Computed values

compound; space group; method; electrons per atom (filled shells, Pt 5d); band centre from the Fermi level (filled shells, Pt 5d) [eV]; electrons per atom (filled shells, Ag 4d); band centre from the Fermi level (filled shells, Ag 4d) [eV]; electrons per atom (filled shells, Au 5d); band centre from the Fermi level (filled shells, Au 5d) [eV]
PtAg3Au4; Immm, no. 71; DFT (r2SCAN); 9.2; -2.34; 9.9; -4.55; 9.8; -4.28